Q: What does DFT-r2SCAN give for Cu3Ag [P4/nmm]?
A: The absorption of a small sphere in water (400 to 700 nm) is 28 μm²/μm³ and the absorption of a small sphere in water (700 to 1350 nm) is 1.1 μm²/μm³.

Q: What does DFT-r2SCAN give for tetragonal Ba5Ag4In [P4/mmm]?
A: The absorption of a small sphere in water (400 to 700 nm) is 24 μm²/μm³ and the absorption of a small sphere in water (700 to 1350 nm) is 14 μm²/μm³.

Task: estimate the DFT-r2SCAN result for hexagonal NaLaGa4 [P-6m2].
Answer: absorption of a small sphere in water (400 to 700 nm) 11 μm²/μm³ and absorption of a small sphere in water (700 to 1350 nm) 2.1 μm²/μm³

Task: estimate the DFT-r2SCAN result for orthorhombic La2ZnGe3 [Pmm2].
Answer: absorption of a small sphere in water (400 to 700 nm) 16 μm²/μm³ and absorption of a small sphere in water (700 to 1350 nm) 5.8 μm²/μm³

Task: estimate the DFT-r2SCAN result for CaPd2PtB [P4/mmm].
Answer: absorption of a small sphere in water (400 to 700 nm) 21 μm²/μm³ and absorption of a small sphere in water (700 to 1350 nm) 7.2 μm²/μm³

Q: What does DFT-r2SCAN give for tetragonal Ca2Au5Ga2 [P4/mmm]?
A: The absorption of a small sphere in water (400 to 700 nm) is 22 μm²/μm³ and the absorption of a small sphere in water (700 to 1350 nm) is 3.5 μm²/μm³.

Q: What does DFT-r2SCAN give for orthorhombic Y3RhZn2 [Cmmm]?
A: The absorption of a small sphere in water (400 to 700 nm) is 21 μm²/μm³ and the absorption of a small sphere in water (700 to 1350 nm) is 7.3 μm²/μm³.

Task: estimate the DFT-r2SCAN result for orthorhombic CaLaRh2Ga4 [Amm2].
Answer: absorption of a small sphere in water (400 to 700 nm) 19 μm²/μm³ and absorption of a small sphere in water (700 to 1350 nm) 5.7 μm²/μm³